formula, functional, remark, segregation energy referenced to the solute's lowest-energy site in bulk Cu (negative values favor segregation) [eV]
S diffusion along the Σ13 (431)[-111] symmetric tilt grain boundary in fcc Cu, DFT (PBEsol), the same calculation in r2SCAN missed its lab check, -1.01